Calculated properties

r2SCAN+rVV10 gives a sheet of BN [P-6m2] (2 layers) a cleavage energy of 0.40 J m⁻².

PBE+D3(BJ) predicts that a freestanding sheet of hexagonal niobium selenide NbSe2 [P63/mmc, #194] (1 ML) has a cleavage energy of 0.64 J m⁻².